HSE12s predicts that CuAg3Zn2Si2S8 in No. 1 (remark: doubtful: it includes the strain energy of another functional's geometry) has an E_mix (ref. Cu2ZnSiS4 and Ag2ZnSiS4, both Pmn21) of 8.583 meV atom⁻¹.